Calculated properties

According to LDA, CsNaCuP (P2_1/m, monoclinic) has a hole eff. mass (directional harmonic avg.) of 0.838 m_0.

At the PET-OMat-S (machine-learned potential) level, ordered AlTe0.25S0.75 (Pm-3m, cubic) shows a V/N of 19.8 Å^3/atom.

According to MACE-MPA-0+D3(BJ) (machine-learned potential), the point defect Pt_{Zr} in Ruddlesden-Popper Ba2ZrO4 (I4/mmm, tetragonal) (on 1 of 5 sublattice sites) has a ΔE_sub of 8.43 eV.

According to MACE-MPA-0 (machine-learned potential), the point defect O_{i}× in rutile HfO2 (P4_2/mnm, tetragonal) (24-atom supercell, Hf-rich conditions) has a defect formation energy of 7.20 eV.

According to PET-MAD-S 1.6 (machine-learned potential), In3Al2N4As (R3m, rhombohedral) has a B_0 of 126 GPa.

According to HSE06, the point defect O_{S} in a sheet of BiSF (8.33% O doping) (remark: doubtful) has an electron affinity (EA) of 4.86 eV.

At the r2SCAN level, K2NaNbSe4 (I-42m) shows an E_form of -1.26 eV atom⁻¹.

According to HSE06, the point defect Fe_{Zr} in cubic ZrV2O7 (Pa-3, cubic) (on 1 of 4 sublattice sites) has a calculated largest energy gap near the Fermi level of 2.589 eV, a net spin magnetisation per cell of 4 Bohr magnetons and a maximum site-projected spin moment of 3.663 Bohr magnetons. In the lab, undoped ZrV2O7 (Pa-3) shows an optical gap of 2.05 eV (ceramic, 298 K, UV-vis absorption).

According to SCAN+rVV10, the NiAs-type BaO (11-20) surface (P6_3/mmc, hexagonal) (3.7 Å thick film) (remark: doubtful: it includes the strain energy of another functional's geometry) has a surface energy per unit area of 0.51 J/m^2.

At the MEAM (force field) level, the (0001) surface of VNi3 (P63/mmc) (8.2 Å film) shows a surface energy per unit area of 1.77 J/m^2.

At the PET-MAD-S 1.6 (machine-learned potential) level, the Ba2CdP2 (100) surface (Cmc2_1, orthorhombic) (8.9 Å thick film) shows a surface energy per unit area of 0.85 J/m^2.

According to r2SCAN, Hf4ZnAlN2 (P-6m2, hexagonal) has an a of 3.203 angstrom and a lattice constant c of 14.01 angstrom.

According to PET-OMat-S (machine-learned potential), Sr substituting for Ba (10-fold site) in Ba2CdS3 (Pnma) (1 in 16) has a ΔE_sub of 0.19 eV.

At the HSE06 level, a neutral B interstitial in Sr3Ta4O12 (Im-3) (38-atom cell, from the pure elements) (remark: doubtful: it includes the strain energy of another functional's geometry) shows a defect formation energy of 3.74 eV.

At the r2SCAN level, the point defect Co_{Ni} in L21 VNi2Al (on 1 of 16 sublattice sites) (remark: doubtful) shows a net spin magnetisation per cell of 1.417 Bohr magnetons.

At the PBEsol level, I substituting for Se (3-fold site) in Ga5P3Se3 (Pm) (1 in 9) (remark: doubtful) shows a ΔE_sub of 1.39 eV.

According to PBEsol, the MgPb2Sn2Se5 (100) surface (Imm2, orthorhombic) (8.3 Å thick film) has an ionisation energy of 4.45 eV.

At the SevenNet-l3i5 (machine-learned potential) level, U2PN2 (I4/mmm, tetragonal) shows a VRH shear modulus G of 19.28 GPa, a VRH Young's modulus of 54.39 GPa, an elastic stiffness constant C11 of 176.6 GPa, an elastic stiffness constant C12 of 73.57 GPa, an elastic stiffness constant C13 of 67.47 GPa and an elastic stiffness constant C33 of 147.2 GPa.

According to PBEsol+DMFT, the (001) surface of NbNi2 (I4/mmm) (3.9 Å film) has a largest persistent d-electron local moment in the paramagnet of 0.235 Bohr magnetons, a maximum short-time (τ = 0) d-shell moment of 1.794 Bohr magnetons and a quasiparticle mass renormalization of 1.518.

At the HSE06+BSE level, the imiterite Ag2HgS2 (010) surface (3.9 Å thick film) shows a binding energy of the lowest zero-momentum exciton of 1.059 eV and an energy of the first bright exciton of 1.447 eV.

At the r2SCAN level, Na2CdSnTe4 (I-4) shows an a of 7.243 angstrom and a lattice constant c of 11.69 angstrom.

According to OFR2, TiTaO4 (P2/c, monoclinic) (remark: doubtful: it includes the strain energy of another functional's geometry) has an E_form of -2.98 eV atom⁻¹.

According to r2SCAN, Nb3W3Mo (Cm) has a N(E) within ~0.4 eV of E_F of 0.597 states/eV per atom.

At the HSE06 level, the (100) surface of Ir3RhIn4 (I4/mmm) (9.1 Å film) (remark: doubtful: it includes the strain energy of another functional's geometry) shows a surface energy per unit area of 1.23 J/m^2.